Simulation summary

## tetragonal CaTiIrAl in No. 111
DFT-PBEsol results
total energy with respect to the F4̄3m-ordered phase: 74.15 meV/atom

## monoclinic SbGaS₂Se in No. 8
MS2 results
remark: doubtful: it includes the strain energy of another functional's geometry
enthalpy of formation: -0.37 eV/atom

## La4SeS3O4 in Cm, at 6 GPa
DFT (r2SCAN) results
m_e*: 0.55 m_0

## monoclinic ordered HfV₃Si₀.₅Ge₁.₅ in No. 5
DFT-PBEsol results
density of states N(E) averaged over approximately E_F ± 0.4 eV: 0.901 states/eV per atom

## rhombohedral Mg₃Al₂S₅Se in No. 146
SevenNet-l3i5 (machine-learned potential) results
remark: without LO-TO splitting
top zone-centre optical mode: 421 cm^-1

## monoclinic K₆Fe₂O₅ in No. 8, +1.6% uniaxial strain along [001]
hybrid DFT (HSE06) results
lattice constant c: 6.807 Å
mass per unit volume: 2.657 g/cc

## monoclinic GaAsO₄ in No. 14, on the lattice of ScAsO4
DFT (r2SCAN) results
m_e*: 0.18 m_0

## rhombohedral PbBi₂S₄ in No. 166, -2% biaxial strain in the (0001) plane
r²SCAN+rVV10 results
unit-cell edge length a: 3.982 Å
lattice constant c: 39.23 Å
mass per unit volume: 6.965 g/cc
⟨d_NN⟩: 2.808 Å
minimum first-shell distance around S: 2.715 Å
maximum distance from S to its first-shell neighbors: 2.970 Å
expt.: unstrained PbBi2S4 (galenobismutite, Pnma): density 7.04 g/cm³

## monoclinic Li₂Al₂SiS₆ in No. 9, on the lattice of Li2Ga2SiS6
DFT (LDA) results
calculated energy gap: 2.79 eV

## tetragonal Ru₂Ir₉Co in No. 123, +0.5% biaxial strain in the (100) plane
optPBE-vdW results
remark: doubtful
magnetization M: 0.05 Bohr magnetons per atom

## triclinic C₆H₁₂N₂O₄ in No. 2
r²SCAN+D3(BJ) results
strong optical absorption onset E_onset at 10 μm⁻¹: 3.792 eV
reflectance R at λ = 589 nm: 7.453 %
RI at 589 nm: 1.751
extinction coefficient at 589 nm: 0.000
RI at 193 nm: 1.770
extinction coefficient at 193 nm: 0.029

## orthorhombic Cd₂HgO₃ in No. 44
DFT-PBEsol results
remark: without LO-TO splitting
top zone-centre optical mode: 447 cm^-1